Bi₁₀Se₃ (space group R3̄m)
functional: HSE06 with spin-orbit coupling
calculated band gap E_g: 0.00 eV

Mg₂Te₃O₈ (space group C2/c)
functional: an optimally tuned hybrid with spin-orbit coupling
calculated band gap E_g: 5.61 eV

chromium dioxide (space group Pnma)
functional: r2SCANh
calculated band gap E_g: 0.59 eV

O3-NaScO₂
functional: HSE06
calculated band gap E_g: 5.87 eV

Bi₇TaSb₂₄Se₄₈ (space group Cm)
functional: r2SCAN+rVV10
calculated band gap E_g: 0.00 eV

K₂GeSe₃ (space group P1̄)
functional: HSE06+D3
calculated band gap E_g: 2.70 eV

Ba₂PtCu (space group P6₃/mmc)
functional: vdW-DF-cx
calculated band gap E_g: 0.00 eV

Sc₂TeS₂ (space group Immm)
functional: HSE06
calculated band gap E_g: 1.57 eV

A-type lanthanum oxide
functional: r²SCAN
calculated band gap E_g: 4.23 eV
expt.: band gap 6.0 eV (approximate)

PbMgO₃ (space group R3c)
functional: HSE06
calculated band gap E_g: 2.07 eV

Cu2AgSn (space group P63/mmc)
functional: r²SCAN
calculated band gap E_g: 0.00 eV

Cu₈Hg₃WSi₄Te₈Se₈ (space group C2)
functional: HSE06
calculated band gap E_g: 0.00 eV